DFT results

ZnCo3Fe8O16 [P1] | r²SCAN+U, with HSE06's ε∞ | static dielectric constant: 13.8
Mg2SiO4 [Cmc21] | r²SCAN0 | static dielectric constant: 13.9 [experiment: Mg2SiO4 (forsterite, orthorhombic, Pnma): static permittivity 6.2]